Simulation summary

Within DFT (r2SCAN), CaIrN (P4_2/mmc) (remark: metallic, and in good metals electrons carry most of the heat) is found to have a K/μ of 2.05, a longitudinal sound velocity of 4.90 km s⁻¹, a transverse sound velocity of 2.67 km s⁻¹, a mean sound speed of 2.98 km s⁻¹, a ΘD of 348 K and a κph,min of 0.88 W/(m·K).
Within r²SCAN+rVV10, C6H8CdN10S2 (P2_1/c) is found to have a K/μ of 2.25, a longitudinal sound velocity of 3.71 km s⁻¹, a transverse sound velocity of 1.96 km s⁻¹, a mean sound speed of 2.19 km s⁻¹, a ΘD of 290 K and a κph,min of 0.84 W/(m·K).
Within r²SCAN+rVV10, La3AlTe6 (Cmc2_1) is found to have a K/μ of 2.27, a longitudinal sound velocity of 3.38 km s⁻¹, a transverse sound velocity of 1.78 km s⁻¹, a mean sound speed of 1.99 km s⁻¹, a ΘD of 180 K and a κph,min of 0.36 W/(m·K).
spinel cobalt(II) chromite was studied in r²SCAN+U, where its K/μ equals 2.40, its longitudinal sound velocity equals 7.72 km s⁻¹, its transverse sound velocity equals 3.99 km s⁻¹, its mean sound speed equals 4.47 km s⁻¹, its ΘD equals 610 K and its κph,min equals 1.8 W/(m·K).
Within r²SCAN+U, CrTi3Sb2(PO4)6 (P1) is found to have a K/μ of 0.98, a longitudinal sound velocity of 5.66 km s⁻¹, a transverse sound velocity of 3.72 km s⁻¹, a mean sound speed of 4.07 km s⁻¹, a ΘD of 515 K and a κph,min of 1.3 W/(m·K).
Within DFT (r2SCAN), La2ScZn3Ga4 (P-4m2) (remark: metallic, and in good metals electrons carry most of the heat) is found to have a K/μ of 1.73, a longitudinal sound velocity of 4.54 km s⁻¹, a transverse sound velocity of 2.60 km s⁻¹, a mean sound speed of 2.88 km s⁻¹, a ΘD of 313 K and a κph,min of 0.72 W/(m·K).
Within DFT (r2SCAN), PbGaO(BO3) (Pnma) is found to have a K/μ of 1.91, a longitudinal sound velocity of 4.42 km s⁻¹, a transverse sound velocity of 2.45 km s⁻¹, a mean sound speed of 2.73 km s⁻¹, a ΘD of 353 K and a κph,min of 0.97 W/(m·K).
Rb2CuVS4 (Fddd) was studied in r²SCAN+rVV10, where its K/μ equals 2.16, its longitudinal sound velocity equals 3.48 km s⁻¹, its transverse sound velocity equals 1.86 km s⁻¹, its mean sound speed equals 2.08 km s⁻¹, its ΘD equals 209 K and its κph,min equals 0.46 W/(m·K).
Within DFT (r2SCAN), Hf4Au2CN (P-3m1) (remark: metallic, and in good metals electrons carry most of the heat) is found to have a K/μ of 2.43, a longitudinal sound velocity of 4.35 km s⁻¹, a transverse sound velocity of 2.24 km s⁻¹, a mean sound speed of 2.51 km s⁻¹, a ΘD of 296 K and a κph,min of 0.77 W/(m·K).
Ca3Ni4Ge4 (I-43m) was studied in DFT (r2SCAN) (remark: metallic, and in good metals electrons carry most of the heat), where its K/μ equals 2.18, its longitudinal sound velocity equals 5.28 km s⁻¹, its transverse sound velocity equals 2.82 km s⁻¹, its mean sound speed equals 3.15 km s⁻¹, its ΘD equals 360 K and its κph,min equals 0.90 W/(m·K).
Within DFT (r2SCAN), NbBe3 (R-3m) (remark: metallic, and in good metals electrons carry most of the heat) is found to have a K/μ of 1.17, a longitudinal sound velocity of 8.47 km s⁻¹, a transverse sound velocity of 5.35 km s⁻¹, a mean sound speed of 5.89 km s⁻¹, a ΘD of 801 K and a κph,min of 2.2 W/(m·K).
Within r²SCAN+rVV10, CdIn2GeAs4 (I-42m) is found to have a K/μ of 2.09, a longitudinal sound velocity of 4.26 km s⁻¹, a transverse sound velocity of 2.30 km s⁻¹, a mean sound speed of 2.57 km s⁻¹, a ΘD of 257 K and a κph,min of 0.55 W/(m·K).
Within r²SCAN+rVV10, Sr3LaP3 (P2_13) is found to have a K/μ of 1.63, a longitudinal sound velocity of 4.54 km s⁻¹, a transverse sound velocity of 2.64 km s⁻¹, a mean sound speed of 2.93 km s⁻¹, a ΘD of 288 K and a κph,min of 0.60 W/(m·K).
Within r²SCAN+U, CaGe2VO7 (C2) is found to have a K/μ of 2.46, a longitudinal sound velocity of 7.03 km s⁻¹, a transverse sound velocity of 3.61 km s⁻¹, a mean sound speed of 4.04 km s⁻¹, a ΘD of 523 K and a κph,min of 1.5 W/(m·K).
Within DFT (r2SCAN), Sr2MnPt2 (Immm) (remark: metallic, and in good metals electrons carry most of the heat) is found to have a K/μ of 2.12, a longitudinal sound velocity of 3.60 km s⁻¹, a transverse sound velocity of 1.94 km s⁻¹, a mean sound speed of 2.16 km s⁻¹, a ΘD of 223 K and a κph,min of 0.50 W/(m·K).
Within DFT (r2SCAN), Ca2MgPt3Si4 (P-4m2) (remark: metallic, and in good metals electrons carry most of the heat) is found to have a K/μ of 2.68, a longitudinal sound velocity of 4.85 km s⁻¹, a transverse sound velocity of 2.42 km s⁻¹, a mean sound speed of 2.72 km s⁻¹, a ΘD of 309 K and a κph,min of 0.79 W/(m·K).